Calculated properties

WC predicts that La<sub>2</sub>O<sub>3</sub> in R-3c (remark: doubtful: it includes the strain energy of another functional's geometry) has an energy relative to the P-3m1 structure of 54.50 meV/atom. hybrid DFT (HSE06) predicts that MgHg<sub>3</sub>Te<sub>4</sub> in P-43m has a computed band gap of 0.73 eV. DFT-PBEsol gives MgPbZnSe<sub>3</sub> in P3m1 a hole mass (harmonic mean over directions) of 0.594 m_e. DFT-PBEsol predicts that Ca2BN2Cl in R-3m has a static dielectric constant of 8.2. DFT (r2SCAN) gives Zr<sub>3</sub>Au<sub>2</sub>Ga in P4/mmm a density of 10.67 g/cm³, a mean distance to the nearest neighbour of 2.954 Å, a lattice constant a of 3.061 Å, a lattice constant c of 12.25 Å and a mean distance from the Ga site to its 12 nearest neighbours of 2.969 Å. AM05 predicts that BaNi<sub>2</sub>P<sub>2</sub> in I4/mmm (under 1.5 GPa) has a volume of 17.4 Å³/atom. DFT (LDA) predicts that In<sub>3</sub>Al<sub>2</sub>P<sub>3</sub>As<sub>2</sub> in R3m (under 1.5 GPa) has a volume of 23.4 Å³/atom. DFT-PBEsol predicts that Mg<sub>6</sub>PtAg in I4/mmm has a formation energy of -0.29 eV/atom. DFT (r2SCAN) gives BaS3 in Aea2 a static dielectric constant of 9.3. DFT-PBEsol gives PdBaAs in P-6m2 an elastic Debye temperature of 221.2 K. DFT (LDA) predicts that Ta<sub>4</sub>NiAl in I422 has a volume of 15.7 Å³/atom. BEEF-vdW gives Ag2CaSiSSe3 in Cm a volume of 26.9 Å³/atom. DFT-PBEsol predicts that Sc2ZnSb in Amm2 has a density of states within about 0.2 eV of the Fermi level of 0.760 states/eV per atom, a mean Fermi velocity of 3.091 10⁵ m/s, a shear modulus (Hill average) of 44.37 GPa, a Young's modulus (Hill average) of 112.7 GPa, a Drude plasma energy (mean over directions) of 3.136 eV and a resistivity times mean free path, ρλ (mean over directions) of 16.91 10⁻¹⁶ Ω m². DFT (LDA) predicts that CaCu2SiP in I4mm has a formation energy of -0.62 eV/atom. DFT-PBEsol predicts that TaTiZn<sub>4</sub> in Pmmm (using the ZrTiZn<sub>4</sub> cell parameters) has a computed band gap of 0.00 eV. PBEsol+SOC gives Hf<sub>3</sub>ZrCN<sub>3</sub> in Pm-3m a density of states within about 0.2 eV of the Fermi level of 0.281 states/eV per atom.